DFT results

## a shorted capacitor of tetragonal (P4mm) PbZr0.5Ti0.5O3 (001) between Rh-ended RhAl(001) electrodes, 16 cation planes thick, ending in (Zr,Ti)O2 below and PbO above, ordered alloy, CsCl-type RhAl strained to fit the film, abrupt single-domain model, polarized away from the top interface, at the interface that the polarization points toward
r2SCAN+rVV10 results
remark: not checked against measurements; the electrode is strained by up to 5.2%
interfacial Zr–Rh contact density (Zr in the film, Rh in the electrode): 12.6 per nm²
closest Zr(film)···Rh(electrode) contact: 2.75 angstrom
mean contact distance d(Zr_film–Rh_electrode): 2.76 angstrom
interfacial Zr–Al contact density (Zr in the film, Al in the electrode): 3.1 per nm²
closest Zr(film)···Al(electrode) contact: 3.33 angstrom
mean contact distance d(Zr_film–Al_electrode): 3.33 angstrom